DFT results

Formula	System	Method	Remark	Result
amorphous SiO$_{2}$ surface with OH at an areal density of 4.1 nm⁻²	Si atom (in C5H15N2Si; bonded to 2 N and C, and to O of the surface) of the adsorbed product of the step O-H* + SiMe2(NMe2)2 → O-SiMe(NMe2)2* + CH4, areal coverage of 0.69 per square nanometer	r2SCAN on r2SCAN+rVV10 geometries	one small patch, and a learned potential made the glass; the surface is metastable, as it has a lower form; the product may have lower forms	Bader charge of Si (ground state) 3.04 e; Bader charge of Si (with the core hole, counting its charge) 2.84 e; adsorbate's gain of Bader electrons with the core hole (which overstates the charge transfer) 0.20
Si(100)-p(2×2) (clean, buckled dimers)	surface Si atom (bonded to 3 Si, and to O of the adsorbate; 0.3 Å below the adsorbate-free surface's top heavy atom) beside reacted MoOCl4 (split into Cl2MoO (on Si) and 2 × Cl (on Si)), areal coverage of 0.85 per square nanometer	r2SCAN on r2SCAN+rVV10 geometries	other products may be lower	Bader charge of Si (ground state) 0.58 e; Bader charge of Si (with the core hole, counting its charge) -0.16 e